First-principles data

InGaPAs (space group No. 160), ε_biax = -3% in the (0001) plane by r2SCAN => strain energy per atom 21.50 meV atom⁻¹, half-trace of the in-plane stress tensor (compression negative) -4.952 GPa
Ca3Ru2Au (space group P4/mmm) by MACE-MPA-0 (machine-learned potential) => mean atomic volume 22.0 Å3/atom